r2SCAN meta-GGA gives a Ga atom (bonded to 5 O; to 4 O without the defect; 2.37 Å from the defect) at interstitial H (charge -1; as a hydroxyl; nearest metals Ga at 2.4 Å, In at 2.6 Å, Ga at 2.7 Å, Ga at 2.9 Å and Zn at 3.1 Å) in a-InGaZnO4 model prepared by cooling at 3 K/ps (remark: not checked against measurements; a learned potential made the glass; metals trap two of the electrons, and in HSE06 such forms are almost never as stable as charge +1; without the cell's charged background, about 0.2 eV higher per unit of positive charge; with the core hole its sign may differ) an initial-state Ga 1s core-level binding energy shift relative to the Ga average in the defect-free film of -0.01 eV and a Ga 1s BE shift (initial state only, same atom, defective minus pristine) of -0.20 eV.
r2SCAN meta-GGA predicts that a Ga atom (bonded to 4 O; 2.78 Å from the defect) at an O vacancy holding two H (charge +2; as one H on metal and a hydroxyl; the missing O was bonded to 3 Ga; nearest metals Ga at 1.8 Å, Ga at 1.9 Å, Ga at 2.2 Å, Ga at 2.8 Å and Ga at 2.9 Å) in non-crystalline Ga2O3 (remark: not checked against measurements; a learned potential made the glass; without the cell's charged background, about 0.2 eV higher per unit of positive charge; with the core hole its sign may differ) has an initial-state Ga 1s core-level binding energy shift relative to the Ga average in the defect-free film of -0.07 eV and a Ga 1s BE shift (initial state only, same atom, defective minus pristine) of 0.11 eV.